## 3R-molybdenum disulfide, +2.25% biaxial strain in the (0001) plane, other dimensions held
MACE-MPA-0+D3(BJ) (machine-learned potential) results
E_strained − E_unstrained: 19.87 meV/atom
mean in-plane stress σ∥ (positive = tensile): 7.545 GPa